Q: What does PBEsol on rescaled r²SCAN geometries give for a pair of substitutional ruthenium (replacing copper) and interstitial nitrogen atoms in copper in Fm-3m (108-site supercell, pair separation 1.86 Å, 4 common host neighbors, N coordinated by 5 Cu) (remark: not checked against measurements)?
A: The pair binding energy (positive when binding is favorable) is 0.640 eV.